crystal, space group, system, method, remark, net spin on all the Ga atoms [electrons], net spin on all the In atoms [electrons], net spin on all the O atoms [electrons], net spin on all the P atoms [electrons], net spin on all the Zn atoms [electrons]
InGaZnO₄, "P2/m, monoclinic", "P_{O} defect, row-ordered Ga/Zn, q = 0, S = 1/2, O site coordinated by 2 Ga and 2 Zn (mean distance 2.03 Å), approximately Cs symmetry", DD-PBE0 on HSE06 geometries, this charge is never the stable one, 0.01, 0.00, 0.31, 0.58, 0.10